Simulation summary

| Formula | Space group | System | Theory | Surface energy [J/m2] |
|---|---|---|---|---|
| RuIr5 | Cmmm | (100) surface, 3.8 Å film | PBEsol | 3.38 |
| Ag7Al3 | Pmm2 | (110) surface, 7.1 Å film | r2SCAN | 0.82 |